Computed values

pristine Ru(0001) slab, band of the symmetric Si-C stretch of CH3 bonded to Ru and Si (one mode per cell) at the reacting site after the step SiHMe3 → SiMe3* + H*, cell area 1.0 nm²
functional: r2SCAN+rVV10
remark: not checked against measurements; the product may have lower forms
IR intensity per cell with the field normal to the surface: 0.7 km/mol

quartz-type GeO2, Y at the Ge position (YGe), charge 0, spin 1/2, about C1 symmetry, nucleus: Ge with 4 O at 1.74 Å, 3.69 Å from the atom with the most spin
functional: DD-PBE0 on HSE06 geometries
remark: a lower, rearranged state exists
atomic spin population (Voronoi partitioning): 0.000 electrons

reaction Ir(CH2CHCHCH2)(Cp)* + O* → Ir(CH2CHCHCH2)* + cyclo[CH(O)CHCHCHCH]* on Ir(100)
functional: RPBE//rev-vdW-DF2
remark: the path may rise further; only an estimate, as no saddle converged
ETS − EIS, with the reactants adsorbed separately as the initial state: 0.36 eV

amorphous Ga-Zn oxide (Ga:Zn = 1:1), O atom (bonded to 2 Ga and 1 Zn; 2.81 Å from the defect) at an O vacancy (charge +2; the missing O was bonded to 2 Ga and 1 Zn; nearest metals Ga at 2.0 Å, Ga at 2.1 Å, Zn at 2.1 Å, Ga at 2.2 Å and Ga at 3.2 Å)
functional: HSE06 on r2SCAN geometries
remark: such values missed their lab check; a learned potential made the glass; includes a lasting rearrangement of the glass
electric quadrupole coupling constant C_Q of the O-17 nucleus: 5.37 MHz

cassiterite (SnO2), Zn–Nb defect pair (ZnSn–NbSn), charge +1, spin 1, about C1 symmetry, nucleus: Sn with 6 O at 2.03 to 2.08 Å, 4.7 Å from the atom with the most spin
functional: r2SCAN on HSE06 geometries
remark: the isotropic part lacks core polarization
isotropic ¹¹⁹Sn hyperfine coupling constant A_iso: 21.9 MHz
¹¹⁹Sn dipolar hyperfine coupling T (A∥ = a_iso + 2T): 0.17 MHz

surface reaction of adsorbed AlH(CH3)2I with adsorbed Cu, giving adsorbed AlH(CH3)I and Cu(CH3), on the mixed Al/Cu-terminated (001) face of η2-CuAl with axes ordered b < c < a
functional: rev-vdW-DF2
aluminum-carbon distance in the activated complex (bond being broken): 2.75 Å
C–Cu distance in the transition state, forming bond: 3.12 Å
magnitude of the imaginary vibrational wavenumber at the saddle point, slab kept rigid: 62 cm^-1
net Bader charge on the adsorbate in the activated complex: -1.02 e
ΔZPE‡ (forward): -0.02 eV

hydroxylated monoclinic HfO2(001), with 7.6 bridging OH per nm², reaction O-H* + AlEt3 → O-AlEt2* + C2H6 (first ligand exchange), 1.06 nm² cell
functional: r2SCAN+rVV10
remark: not checked against measurements
E(pre-reaction complex) − E(surface) − E(gas-phase reactant): -2.03 eV
net energy change from isolated reactants to isolated products: -2.44 eV
energy of the separated products relative to the separated reactants for the best site identified: -3.47 eV
energy of reaction with all products still adsorbed, relative to the isolated reactants: -2.70 eV
desorption energy E_des of the gaseous product: 0.26 eV

perovskite superlattice with BaTiO3 and BaSnO3 layered parallel to the (001) plane, 2/2 superlattice, fully relaxed, space group Amm2
functional: HSE06 on r2SCAN+rVV10 geometries
remark: not checked against measurements
computed energy band gap: 3.41 eV

beta-Si3N4, vacancy–C defect pair (VN–CN), N sites with 3 Si ligands, mean bond length 1.73 Å, and 3 Si ligands, mean bond length 1.74 Å, net spin moment 1 μB when the charge is -1 and 0 μB when it is -2, metastable geometry at charge -2
functional: HSE
remark: the pair isn't bound at some charges
configuration coordinate displacement ΔQ for the -1/-2 transition: 2.36 amu^½ Å
maximum atomic displacement between charge states -1 and -2: 0.31 Å

3C-SiC (F-43m) containing 1.5×10²¹ cm⁻³ of substitutional Pb_C (3.12% of the C sublattice), periodically repeated neutral dopants, lattice constants fixed at the undoped r2SCAN values, no SOC
functional: HSE06 on r2SCAN geometries
remark: not checked against measurements
relative conduction band velocity at EF assuming one electron per dopant (doped over undoped, with the dopant-array band-folding correction): 1.03
unfolded CB spectral weight at EF assuming 1 e⁻ per dopant: 80 %
Pb character of the CB (at EF for 1 e⁻ per dopant): 5.5 %
replaced-atom character of the undoped conduction band at the energy corresponding to a filling of one electron per dopant: 0.9 %

adsorbed Ru monomer on I-modified Pt(111) (¼ ML I)
functional: RPBE
remark: the same calculation in r2SCAN+rVV10 missed its lab check on metal adatoms; the adatom is only metastable, as it can enter the surface; the adatom is metastable, as it's lower once it enters or rearranges the surface; functionals disagree on its spin; the added element's arrangement is assumed
E_ads (vs. isolated atom, negative = bound): -4.699 eV

pristine (010) facet of Pnma NiSi (smallest lattice constant b), surface Si atom (bonded to 4 Ni and Si, and to Si of the adsorbate; 0.1 Å above the adsorbate-free surface's top heavy atom; one of 2 alike) beside intact adsorbed SiCl2, adsorbate coverage of 0.89 per nm²
functional: r2SCAN+rVV10
remark: the thin slab distorts; the surface is metastable, as it has a lower form; at best metastable, as a reacted form is lower
shortest Si–Ni bond length: 2.32 Å
d_max(Si–Ni): 2.43 Å
Si–Si bond length: 2.47 Å
Si–Si bond distance to the adsorbed species: 2.32 Å

a bilayer of PtSSe (Se-Pt-S from the bottom) on PtSe2 in AbC CaB stacking, sites lettered from the bottom, anions in capitals, strained to a common lattice
functional: optB86b-vdW
remark: not checked against measurements
potential step ΔV (upper minus lower vacuum): -706.0 mV

SiHCl3 adsorption on hydroxylated hexagonal La2O3(0001), OH coverage 10.0 nm⁻², coverage 0.83 per nm², reacted: split into SiHCl2 (on O) and Cl (on La), 1 Si-Cl bond opened
functional: RPBE-D3//r2SCAN+rVV10
remark: not checked against measurements; one of several forms of this termination; the surface is metastable, as it has a lower form; other products may be lower
reactive adsorption energy from the gas (negative if exothermic): -2.28 eV

diffusion of the pair of substitutional W and a vacancy on Si sites along the (211) twin boundary in C11b MoSi2
functional: GGA-PBEsol
remark: not checked against measurements
migration energy barrier in the [1-20] direction: 3.05 eV
migration energy barrier in the [21-5] direction: 3.53 eV
minimum migration barrier over directions, relative to the bulk value: 1.93 eV

hydrogen interstitial (H_i) in amorphous In-Sn oxide with In:Sn = 1:1, average of 7 sites, each surrounded by 1 In + 1 Sn
functional: HSE
remark: a learned potential made the glass; probably too shallow; leaves out levels buried in the valence band
EKS − E_CBM for the occupied H level, q = -1: -1.66 eV

ordered Hf0.5Zr0.5O2 (space group Pc, monoclinic), La at the Zr position (LaZr), spin-polarized, total moment 2 μB at charge state +1 and 1 μB at charge state 0
functional: HSE
remark: the same atoms are lower as another defect
configuration coordinate displacement ΔQ for the +1/0 transition: 2.97 amu^½ Å
maximum atomic displacement between charge states +1 and 0: 0.23 Å

porous organosilicate glass (SiCOH) with two methyl groups to three Si (modelled as Si27C18O45H54), reaction Si-CH3 + H2S → Si-SH + CH4 of one molecule with one Si-CH3 bond, mean over 3 typical bonds
functional: PBE0-D3(BJ) on r2SCAN+rVV10 geometries
remark: barely checked against measurements; the glass is a bond-switching model; probably about 0.2 eV too low, to judge by coupled cluster on molecules
relative TS energy ΔETS (w.r.t. the gas-phase reactant and guest-free glass): 2.26 eV
Ea (from the molecule's lowest state next to the bond): 2.64 eV

bare Al(111), Mo atom (bonded to 5 Cl, and to Al of the surface) of intact adsorbed MoCl5, coverage 0.91 per nm²
functional: RPBE ΔSCF on r2SCAN+rVV10 geometries
remark: not checked against measurements; may be in another magnetic state; less sure for a transition metal in a compound
vacuum-referenced Mo 3d5/2 binding-energy shift from Mo bonded to 6 C in gas-phase molybdenum hexacarbonyl (using the adsorbate-free surface's work function): -3.10 eV

WGe2N4/WGe2N4 bilayer at 0° twist in AbBcBbA BcCaCcB registry, stacking notation starts at the bottom, capitals mark anions
functional: HSE06 on r2SCAN+rVV10 geometries
remark: not checked against measurements
VBM at Γ relative to the vacuum level above: -5.420 eV
VBM weight on layer 1 from the bottom: 79 %
VBM weight on layer 2 from the bottom: 21 %
conduction band edge at K with respect to the vacuum level above the slab: -3.836 eV
layer-resolved CBM weight (layer 1, numbered bottom to top): 0.00 %
layer-resolved CBM weight (layer 2, numbered bottom to top): 100 %

reaction step from Al(CH3)3Cl* and MoCl4* to Al(CH3)2Cl* and Mo(CH3)Cl4* on the Mo(111) facet
functional: r2SCAN+rVV10//rev-vdW-DF2
remark: the same calculation in rev-vdW-DF2 missed its lab check; the path may rise further; the barrier may be far too high, as the path may not begin at the reactant's lowest pose; only an estimate, as no saddle converged; further bonds break past the saddle
ETS − EIS, with the reactants adsorbed separately as the initial state: 0.58 eV

conversion of the ring species cyclo[CH2CH2CH2CH2CH2CH2]* to cyclo[CH2CH2CH2CH2CH2CH]* with release of H* onto Al/Ru-terminated RuAl(110)
functional: harmonic transition-state theory on RPBE//rev-vdW-DF2
log10 kb (s⁻¹ per site, unit coverages) at 300 °C: 9.6
log10 of the fraction of gas-phase collisions with the surface that lead to reaction at 300 °C: -11.9

orthorhombic Hf0.5Zr0.5O2(100) film on an amorphous SiO2 substrate, O vacancy with added H (charge +3; 1.4 Å into the amorphous SiO2 from the interface; nearest its centre are H at 0.0 Å, O at 1.0 Å and O at 1.7 Å) in a stack
functional: PBEsol on HSE06 geometries
remark: atoms' shifts narrowly missed their lab check; one small model of the interface; the alloy is an ordered stand-in; includes a wider rearrangement of the stack; atoms move off their sites; the passivant doesn't stay bonded at the defect
initial-state shift in the 4f binding energy of one hafnium atom caused by the defect centered 2.9 Å away: 0.89 eV
initial-state shift in the 1s binding energy of one oxygen atom caused by the defect centered 2.9 Å away: 0.56 eV
initial-state shift in the 1s binding energy of one oxygen atom caused by the defect centered 3.0 Å away: 0.58 eV
initial-state O 1s core-electron binding energy shift (ΔCEBE) induced by the defect on one atom lying 3.1 Å from its centre, the 3rd of 3 classes at that radius from highest to lowest value: 0.58 eV
defect-induced initial-state O 1s binding-energy shift for one atom 3.1 Å from the defect center (2nd highest value among 3 site types at that distance): 0.67 eV
defect-induced O 1s BE shift without final-state effects (one atom 3.1 Å from the defect center, maximum signed value of the 3 site types there): 0.93 eV

HfSiO4 (space group I41/amd), La on Hf's site next to interstitial H, charge -1, spin 1/2, about C1 symmetry, nucleus: O with 1 Si at 1.64 Å and 2 Hf at 2.12 to 2.27 Å, 2.09 Å from the atom with the most spin
functional: HSE
remark: this charge is never the stable one
atomic p spin population ρp (PAW sphere): 0.049 electrons